DFT (PBEsol) predicts that 7 atomic layers of N-terminated rocksalt TiN(111) between MnP-type PtSi(010) leads (listed from the bottom up, matched at 3:13:3 surface cells, strained by up to 2.8%, each crystal's close-packed rows turned from the last one's by 1° then 1°) (remark: the same calculation in r2SCAN missed its lab check; an idealized interface; a lower structure may exist) has a work of adhesion (between the TiN and the upper PtSi) of 2.56 J/m².
DFT (r2SCAN) gives the bcc Mo(110) / 3 atomic planes of Ta-terminated rock-salt TaN(111) / fcc Cu(111) junction (listed from the bottom up, matched at 10:9:12 surface cells, strained by up to 3.8%, each crystal's close-packed rows turned from the last one's by 0° then 29°) (remark: this method missed its lab check; an idealized interface) a work of adhesion (between the lower Mo and the TaN) of 6.01 J/m² and a work of adhesion (between the TaN and the upper Cu) of 3.96 J/m².